DFT results

With r2SCAN+rVV10, we obtain for LiGa2AsTe2 [Cmc21] an energy of formation of -0.59 eV per atom.